Simulation summary

PBEsol on HSE06 geometries gives Zn on a lattice site paired with C in an interstitial position (Zn_Si–C_i) in diamond cubic silicon (Fd-3m, cubic) (charge -1, spin 1/2, about C2v symmetry, nucleus: Si with 4 Si at 2.34 to 2.36 Å, 5.2 Å from the atom with the most spin, mean of 4 alike) (remark: a lower, rearranged state exists; the isotropic part lacks core polarization) a ²⁹Si a_iso of -19.2 MHz and an axial spin-dipolar term b of the ²⁹Si A-tensor (A∥ = a_iso + 2b) of -1.16 MHz. B2GP-PLYP-D3(BJ)//ωB97X-D3(BJ) gives gaseous Co(NH2)2 (name: diamidocobalt) (remark: not checked against measurements) an IE_v of 8.46 eV and an adiabatic ionisation energy of 7.76 eV. RPBE on r2SCAN geometries gives an added Mo atom in a-Mo2C (relaxed from the largest voids, mean over sites) (remark: not checked against measurements; a learned potential made the glass) a formation energy with μ_Mo = E(bulk Mo) of 0.90 eV. r2SCAN with HSE06 band edges gives Mn in an interstitial position (Mn_i) in β-silicon nitride (in the growth that favours it most, with chemical potentials relative to the elements of -0.26 eV for Mn) (remark: a lower state may be missing; an unsure finite-size correction; not checked against measurements) a defect formation energy of the -4 charge state for EF at the valence band edge of 26.21 eV and a defect formation energy of the -5 charge state for EF at the valence band edge of 32.93 eV. unimolecular rate theory on CCSD(T)//PBE0-D3(BJ) gives gaseous SiCl3CH3 (10 Pa in 100 Pa of N2) (remark: the same calculation in ωB97M-V missed its lab check on main-group rates) a log10(total rate constant/s⁻¹) for single-step unimolecular thermal decomposition at 100 °C of -34.8, a log10(total rate constant/s⁻¹) for single-step unimolecular thermal decomposition at 200 °C of -24.3, a log10(total rate constant/s⁻¹) for single-step unimolecular thermal decomposition at 300 °C of -17.1, a log10(total rate constant/s⁻¹) for single-step unimolecular thermal decomposition at 400 °C of -11.9 and a temperature for a total one-step unimolecular decomposition rate of 0.01 s⁻¹ of 760 °C. DFT-r2SCAN predicts that ZrO2 with the monoclinic P21/c structure and 6.25% cationic substitution by Ce (clamped to the polar phase's (001) plane at +3% biaxial strain, in its own lowest orientation, one quasi-random Zr30Ce2O64 cell) (remark: not checked against measurements) has a computed bandgap energy (counting any defect levels) of 2.4 eV. RPBE predicts that Sn at the Σ11 (332)[1-10] STGB in bcc Mo (one solute atom per 0.93 nm²) (remark: the same calculation in r2SCAN missed its lab check) has a minimum segregation energy over all sites, relative to a substitutional site in bulk Mo (negative if bound) of -0.76 eV. optB88-vdW//rev-vdW-DF2 gives CH3_ads on rhodium (211) (remark: the same calculation in rev-vdW-DF2 missed its lab check on binding energies) an adsorption free energy in the harmonic approximation at 200 °C and 10 Pa of -1.15 eV, an adsorption free energy in the harmonic approximation at 300 °C and 10 Pa of -0.91 eV and an adsorption free energy in the harmonic approximation at 400 °C and 10 Pa of -0.68 eV.